Calculated properties

Task: estimate the SevenNet-0 (machine-learned potential) result for B2NAs (Cm) (remark: doubtful: it relaxed to a cell whose proportions differ from the given one's by over 8%).
Answer: volume 11 Å3/atom

Task: estimate the SCAN result for a LiBiSeTe(100) slab (Pmn2_1) (8.9 Å thin film).
Answer: computed smallest valence-to-conduction band gap at the same k-point 0.619 eV

Task: estimate the DFT-PBEsol result for a (100) slab of ordered Ta0.5Nb0.5 (~10 Å slab cut parallel to {100} of the cubic parent structure, with Hf occupying the outermost Nb sites) (remark: doubtful).
Answer: near-Fermi-level density of states (DOS, window half-width ≈ 0.2 eV) 0.957 states/eV per atom

Q: What does hybrid DFT (HSE06) give for substitutional carbon on the nitrogen site (site 2 of 3) in YAl7N8 (Cmmm) (dopant: C, 12.5%) (remark: doubtful)?
A: The total magnetic moment per cell is 0.923 μ_B.